{"compound": "GaN", "system": "Fe–Zn complex (Fe_Ga–Zn_Ga), charge 0, spin 2, about C1 symmetry, nucleus: Ga with 4 N at 1.94 to 1.99 Å, 3.19 Å from the atom with the most spin", "method": "r2SCAN on HSE06 geometries", "remark": "the isotropic part lacks core polarization; in a test radical the isotropic part was over 25% off the all-electron value", "isotropic ⁶⁹Ga hyperfine coupling a [MHz]": 13.2, "axial ⁶⁹Ga hyperfine coupling b (A∥ = a + 2b) [MHz]": 0.57}